First-principles data

Q: What does r2SCAN give for GeSi7Zr4 [Cm]?
A: The heat of formation is -0.7 eV per atom.

Task: estimate the HSE06 result for CdPbSe8Zn6 [P-42m].
Answer: heat of formation -0.7 eV per atom

Q: What does rev-vdW-DF2 give for ZnCd3S2Se2 [Cm]?
A: The heat of formation is -0.7 eV per atom.

Task: estimate the RPA@r2SCAN result for MgNiP [P-6m2] (remark: doubtful: it includes the strain energy of another functional's geometry).
Answer: heat of formation -0.6 eV per atom

Task: estimate the SevenNet-0 (machine-learned potential) result for HfN4Ti2W [Pmm2].
Answer: heat of formation -1.4 eV per atom

Task: estimate the PBEsol result for Hf2PdH2 [I4/mmm].
Answer: heat of formation -0.6 eV per atom

Task: estimate the LDA result for As4Ga6PSb [P3m1].
Answer: heat of formation -0.3 eV per atom

Q: What does PBEsol give for CdI4Li2 [P-42m]?
A: The heat of formation is -1.1 eV per atom.

Q: What does HSE06 give for GeLaRhY [Amm2]?
A: The heat of formation is -1.0 eV per atom.

Q: What does PBEsol give for Rb5Li3O4 [P-43m]?
A: The heat of formation is -0.9 eV per atom.

Task: estimate the HSE06 result for HfN3NbZr [P63mc] (remark: doubtful: it includes the strain energy of another functional's geometry).
Answer: heat of formation -1.6 eV per atom

Q: What does r2SCAN give for Hg3CdSe2Te2 [R3m]?
A: The heat of formation is -0.3 eV per atom.

Q: What does PBEsol give for Al4Cu5Ta [P4/mmm]?
A: The heat of formation is -0.2 eV per atom.

Task: estimate the SCAN+rVV10 result for Mo3S7SnTe [P3m1].
Answer: heat of formation -0.6 eV per atom

Q: What does HSE06 give for AsAuMg [P63mc] (remark: doubtful: it includes the strain energy of another functional's geometry)?
A: The heat of formation is -0.4 eV per atom.

Task: estimate the PBEsol result for Cs2I6Th [P-3m1].
Answer: heat of formation -1.6 eV per atom